Computed values

Task: estimate the RPBE//r2SCAN+rVV10 result for the etch step (*O)3Si(OH) + FNO(g) → (*O)3SiF + OH(NO)(g) (FNO replacing OH) on silanol-terminated alpha-cristobalite SiO₂ (101) surface, 4.9 OH nm⁻², all single silanols (lateral cell area of 1.63 nm²) (remark: r2SCAN+rVV10 missed its lab check on barriers; a lower path may exist).
Answer: reaction barrier with respect to the adsorbed reactant 0.79 eV, energy of the transition state relative to the isolated reactants 0.68 eV, E_a,rev (from the adsorbed products) 1.26 eV and overall energy barrier, desorption included (largest energy rise from any state to any later state) 0.83 eV